First-principles data

Formula  Space group  System  Functional  Remark  Result
alpha-quartz silica  -  point defect N_O, charge 0, spin 1/2, about C1 symmetry, nucleus: O with 2 Si at 1.61 to 1.62 Å, 2.74 Å from the atom with the most spin  r2SCAN on HSE06 geometries  in a test radical the isotropic part was over 25% off the all-electron value  isotropic ¹⁷O hyperfine coupling a -0.61 MHz; axial ¹⁷O hyperfine coupling b (A∥ = a + 2b) -2.27 MHz
monoclinic HfO2  P21/c  Mo on Hf's site, charge -3, spin 1/2, about C1 symmetry, nucleus: O with 2 Hf at 1.99 to 2.08 Å and 1 Mo at 2.21 Å, 2.21 Å from the atom with the most spin  PBEsol on HSE06 geometries  this charge is never the stable one  isotropic ¹⁷O hyperfine coupling a 1.65 MHz; axial ¹⁷O hyperfine coupling b (A∥ = a + 2b) -1.39 MHz; quadrupole coupling eQVzz/h of ¹⁷O -2.01 MHz; net spin on the atom (in its Voronoi cell) 0.018 electrons
sapphire (alumina)  -  point defect Mg_Al, charge +1, spin 1, about C1 symmetry, nucleus: O with 4 Al at 1.88 to 2.04 Å, 6.87 Å from the atom with the most spin  r2SCAN on HSE06 geometries  in a test radical the isotropic part was over 25% off the all-electron value  isotropic ¹⁷O hyperfine coupling a -14.9 MHz; axial ¹⁷O hyperfine coupling b (A∥ = a + 2b) -16.1 MHz